compound  space group  system  theory  remark  result
cubic indium oxide  -  complex of a W dopant on an In site and an In-site vacancy, charge +1, spin 1/2, on the In site with 6 O at a mean 2.18 Å and the In site with 6 O at a mean 2.19 Å, about C1 symmetry, nucleus: O with 3 In at 2.16 to 2.30 Å, with the most spin  r²SCAN on HSE06 geometries  this charge is never the stable one  electric quadrupole interaction constant eQV_zz/h of O-17 -12.4 MHz; net spin within the atom's Voronoi cell 0.793 electrons
amorphous oxide with a metal composition of In:Ga:Zn = 4:1:1  -  O atom (bonded to 3 In; 2.78 Å from the defect) at an O vacancy (charge +2; the missing O was bonded to 2 In and 1 Ga; nearest metals In at 2.3 Å, Ga at 2.6 Å, In at 2.8 Å, Zn at 3.0 Å and In at 3.8 Å)  LAK on r²SCAN geometries  such values missed their lab check; a learned potential made the glass  ¹⁷O quadrupolar coupling constant C_Q 5.09 MHz
amorphous Si3N4 functionalized with NH2 (4.3/nm²) and NH (4.3/nm²)  -  etch step (*N)SiF3 + HF(g) → *NH + SiF4(g) (HF breaking the last Si-N back bond, with a neighbouring group of the surface as the proton's relay; once the site has reacted with 2 HF; the site also has a dative bond to *NH2), attack on the 1.73 Å bond of Si, initially 1.61, 1.61 and 1.63 Å from its three F neighbours and 1.73 and 2.15 Å from its two N neighbours, 1.16 nm² slab cell  r²SCAN+rVV10  not checked against measurements; one patch of a glass that a learned potential made; one site of one small amorphous model; the surface is metastable, as it has a lower form  binding energy of the reactant to the surface (negative if bound) -0.89 eV
InGaZnO4  P2/m  Al on Zn's site next to a vacancy of In, with its cations ordered, on the In site with 6 O neighbours at a mean 2.19 Å, net spin 1 μB at charge -1 and 0 μB at charge -2  HSE06 hybrid DFT  from an extrapolated curve; such values missed their lab check  relaxation energy in charge state -1, from the equilibrium geometry of charge state -2 1.04 eV; Huang–Rhys factor S for relaxation in charge state -1 from the geometry of charge state -2 32
m-zirconia  -  C dopant on an O site, O site with Zr coordination number 4 and average bond distance 2.21 Å, supercell moment 1 μB for charge +1, 0 μB for charge 0, metastable atomic arrangement for charge +1  DD-r²SCAN + one-dimensional multiphonon theory with HSE06 coupling  one charge is never the lowest (negative U); other routes probably dominate; depends on where the coupling is taken; such values missed their lab check badly, and real capture can be far faster  σn (direct multiphonon, 300 K, q = +1) 1.3e-18 cm²
clean NiSi(010) (Pnma setting, b the shortest axis)  -  N atom (in C6H18N3Sn; bonded to 2 C and Sn) of reacted Sn(NMe2)4 (split into C6H18N3Sn (on Ni and Si) and C2H6N (on Si)), adsorption density 0.44 nm⁻²  PBEsol ΔSCF on r²SCAN+rVV10 geometries  its lab check passed, but had no case like this; the thin slab distorts; the surface is metastable, as it has a lower form; other products may be lower; a charge-transfer final state, so the main line may lie higher  EB(N 1s) (EF = 0, calibrated to one experimental line) 398.12 eV
Ge(111), with one H on each top Ge atom  -  etch step (*Ge)2GeF2 + HF(g) + H2O(g) → (*Ge)GeF3 + *GeH + H2O(g) (HF breaking the Ge-Ge back bond, with H2O as the proton's relay; once the site has reacted with 1 HF), 1.25 nm² cell  rev-vdW-DF2//r²SCAN+rVV10  not checked against measurements  pre-reaction coadsorption energy of the two molecules (negative values indicate binding) -0.93 eV; net energy change from isolated reactants to isolated products 0.01 eV; E(adsorbed products) − E(separated reactants) -0.20 eV; energy required to desorb the volatile reaction product 0.22 eV
a single Nb adatom at a close-packed step of Cu(100)  -  -  transition-state theory on RPBE with r²SCAN+rVV10's prefactor  the same calculation in r2SCAN+rVV10 missed its lab check on barriers; the adatom is metastable, as it's lower once it enters or rearranges the surface; functionals disagree on its spin  hop frequency per pathway for crossing the descending step at 25 °C 1.2e-06 s⁻¹; hop frequency per pathway for crossing the descending step at 100 °C 0.0063 s⁻¹; hop frequency per pathway for crossing the descending step at 250 °C 110 s⁻¹; hop frequency per pathway for crossing the descending step at 400 °C 24000 s⁻¹